DFT-r2SCAN gives the (0 0 1) surface plane of monoclinic ordered W0.75Mo0.25 (space group #10) (top layer half a plane of Mo, then W) a tensile surface stress averaged over directions of 3.0 N/m.

r2SCAN+rVV10 with HSE06 band edges predicts that a vacancy on the K sublattice (VK) in orthorhombic AgK2SbS4 (space group #34) (Wyckoff site 2b, x = 0, y = 0.5, z = 0.34) (remark: further charges may be stable) has a transition level above valence band (0/-1) of 0.25 eV and a transition level below conduction band (0/-1) of 1.96 eV.

r2SCAN with HSE06 band edges gives an O atom occupying an As lattice site (OAs) in monoclinic ZnAs2 (space group #14) (4e site (0.07, 0.74, 0.89)) a unpaired electrons (charge +1) of 0.00, a unpaired electrons (charge 0) of 1 and a unpaired electrons (charge -1) of 0.00.

DFT-HSE06 predicts that P on S's site in 4H-SnS2 (space group P63mc) (site 2a at 0 0 0.12) (remark: further charges may be stable) has a transition level above valence band (+3/-1) of 1.22 eV and a transition level below conduction band (+3/-1) of 0.93 eV.

r2SCAN+rVV10 with HSE06 band edges gives Dy on Zn's site in Zn4TeSe3 (space group R3m) (site 3a at 0 0 0.75) (remark: 4f levels left out) a transition level above valence band (+1/0) of 1.50 eV and a transition level below conduction band (+1/0) of 0.02 eV.

DFT-HSE06 gives a F atom occupying an O lattice site (FO) in orthorhombic LiCsSO4 (space group #62) (4c position, (x, y, z) = (0.04, 0.25, 0.58)) (remark: The perfect crystal gains by a distortion that a defect or a carrier set off in another calculation, so it is probably unstable at 0 K, and these numbers are for the undistorted form) a transition level above valence band (+1/-1) of 3.61 eV and a transition level below conduction band (+1/-1) of 3.52 eV.

r2SCAN with HSE06 band edges gives a vacancy on the O sublattice (VO) in hexagonal BaAlBO3F2 (space group #190) (remark: further charges may be stable) a transition level above valence band (+2/0) of 3.91 eV, a transition level below conduction band (+2/0) of 4.39 eV, a transition level above valence band (0/-1) of 7.50 eV and a transition level below conduction band (0/-1) of 0.80 eV.

DFT-HSE06 gives diffusion of the Ga_Al-V_Al complex in Al2O3 (corundum, -3 charge state) (remark: this method missed its lab check) a migration barrier (in all three dimensions) of 2.35 eV.

DFT-HSE06 predicts that the (001) surface of Ca2SiF8 (space group C2/m) (ending in Ca over 3 F, from the bulk band edges) has an electron affinity of -0.92 eV.

r2SCAN with HSE06 band edges predicts that an Al atom occupying a Si lattice site (AlSi) in orthorhombic BeSiAsP (space group #24) (under the most favorable growth conditions for the defect) has a formation energy with Fermi level in mid gap of 0.29 eV.

r2SCAN with HSE06 band edges gives the Cu self-interstitial (Cu_i) in enargite-type Cu3SbS4 (under the most favorable growth conditions for the defect) (remark: further charges may be stable) a formation energy with Fermi level at valence band top (charge +1) of 2.42 eV.

r2SCAN+rVV10 predicts that orthorhombic GaYBa (space group #63) has a nearest neighbours (Ga–Ga) of 2.66 Å, a nearest neighbours (Y–Ga) of 3.03 Å and a nearest neighbours (Ba–Ga) of 3.51 Å.